Computed values

compound & method & remark & log10 of the forward rate constant in s⁻¹ (200 °C) & log10 of the forward rate constant in s⁻¹ (300 °C) & log10 of the forward rate constant in s⁻¹ (400 °C) \\
\hline
iodine transfer from adsorbed Ta(NH)I$_{4}$ to the N-terminated ε-TaN(10$\bar{1}$1) surface to form adsorbed Ta(NH)I$_{3}$ & harmonic transition-state theory on optB88-vdW//rev-vdW-DF2 & the same calculation in rev-vdW-DF2 missed its lab check on barriers; a reactant or product has no intact minimum & 11.9 & 11.9 & 12.0 \\